Calculated properties

P42/mnm MoO2(100) on Fm-3m Rh(110) / r2SCAN+rVV10 / work of separation 2.07 J/m² / shortest distance across 1.95 Å / contact potential 1.80 eV